Formula; System; Functional; Remark; Quadrupole coupling C_Q of ¹⁷O [MHz]
amorphous InGaZnO4 of low density (5.53 g/cm³); "O atom (bonded to 4 In; 2.97 Å from the defect) at an O vacancy holding two H (charge +2; as one H on metal and a hydroxyl; the missing O was bonded to 2 In and 2 Zn; nearest metals In at 1.9 Å, In at 2.1 Å, Zn at 2.4 Å, Zn at 3.1 Å and Ga at 3.6 Å)"; HSE06 on r²SCAN geometries; "such values missed their lab check; a learned potential made the glass"; 2.17